Compound, Symmetry, Case, Method, Remark, Result
zinc-blende GaAs, F-43m, "Si on Ga's site next to a vacancy of Ga, charge -1, spin 1/2, about C1 symmetry, nucleus: Ga with 4 As at 2.46 to 2.49 Å, 5.87 Å from the atom with the most spin", HSE06, the isotropic part lacks core polarization, isotropic hyperfine parameter a(⁶⁹Ga) 43.2 MHz; ⁶⁹Ga anisotropic hyperfine parameter b (A∥ = a + 2b) 8.36 MHz
amorphous Ga2O3, -, "Ga atom (bonded to 4 O; 3.94 Å from the defect) at interstitial H (charge -1; as a hydroxyl; nearest metals Ga at 2.4 Å, Ga at 2.5 Å, Ga at 2.7 Å, Ga at 2.9 Å and Ga at 3.2 Å)", r2SCAN, such values missed their lab check; a learned potential made the glass; metals trap two of the electrons; includes a lasting rearrangement of the glass, nuclear quadrupole coupling constant C_Q of ⁷¹Ga 27.3 MHz; electric field gradient asymmetry parameter 0.15
Ti(CH2)Cl3–H bond-breaking step Ti(CH3)Cl3* → Ti(CH2)Cl3* + H* on Si-terminated C54-TiSi2(111) with 17.6 H nm⁻² preadsorbed, -, 1.36 nm² cell, RPBE//rev-vdW-DF2, "the layer has a lower arrangement that the search missed; the surface itself rearranges; the layer rearranges into a higher form than its reference, and a lower one may exist; the search may have missed a lower arrangement of the layer; may include a further rebuilding of the surface", transition-state energy referenced to the vapour-phase reactant 2.82 eV
Si, -, "substitutional Sb dopant paired with a substitutional As dopant (Sb_Si–As_Si), net spin 0 μB at charge +2 and 1 μB at charge +1", r2SCAN, the pair isn't bound at some charges, mass-weighted displacement ΔQ between charge states +2 and +1 0.84 amu^½ Å; ΔR_max between charge states +2 and +1 0.06 angstrom